Simulation summary

HSE12s predicts that the (110) face of monoclinic FeNi3P2 [C2/c] (13.5-Å-thick slab) has a density of states within about 0.2 eV of the Fermi level of 0.178 states/eV per atom.
DFT (PBEsol) gives a (11-20) film of Zr3C (about 8 Å thick, with Hf for the outermost Zr) a density of states within about 0.2 eV of the Fermi level of 1.089 states/eV per atom.
r2SCAN+D3(BJ) predicts that a sheet of TaMnTe2 [P21/c] (1 layer) (remark: doubtful) has a density of states within about 0.2 eV of the Fermi level of 0.321 states/eV per atom, a spin polarisation near the Fermi level of -2.46 % and a largest spin moment on one atom of 3.394 μB.
N12 gives the (001) face of tetragonal NiCu8 [I4/mmm] (7.1-Å-thick slab) (remark: doubtful) a density of states within about 0.2 eV of the Fermi level of 0.341 states/eV per atom.
MS-B86bl gives the (111) face of cubic VCr [Fd-3m] (13.3-Å-thick slab) a density of states within about 0.2 eV of the Fermi level of 0.888 states/eV per atom.
DFT-LDA gives the (110) surface of MgRhNiIn [F-43m] (8.8 Å film) a density of states within about 0.2 eV of the Fermi level of 0.538 states/eV per atom.
DFT (r2SCAN) gives a (001) thin film of HfAg (about 13 Å thick, with tantalum in place of the outermost hafnium) a density of states within about 0.2 eV of the Fermi level of 0.746 states/eV per atom.
DFT (PBEsol) predicts that the (100) face of tetragonal Pt5Cu4 [I4/mmm] (4.0-Å-thick slab) has a density of states within about 0.2 eV of the Fermi level of 1.570 states/eV per atom.
DFT (r2SCAN) predicts that the (010) surface of V3B4 [Immm] (6.0 Å film) has a density of states within about 0.2 eV of the Fermi level of 0.355 states/eV per atom, a spin polarisation near the Fermi level of -24.57 % and a largest spin moment on one atom of 1.462 μB.
BEEF-vdW predicts that the (010) face of monoclinic Cu2In2Sb [C2/m] (11.5-Å-thick slab) has a density of states within about 0.2 eV of the Fermi level of 0.368 states/eV per atom.
DFT (PBEsol) predicts that a (110) thin film of NbRhAl2 (~8 Å thick, indexed on the ordered crystal's axes, outermost Al replaced by Cu) has a density of states within about 0.2 eV of the Fermi level of 0.897 states/eV per atom.
mBEEF predicts that the (110) face of tetragonal Cr3Si4 [I4/mmm] (6.4-Å-thick slab) has a density of states within about 0.2 eV of the Fermi level of 0.472 states/eV per atom.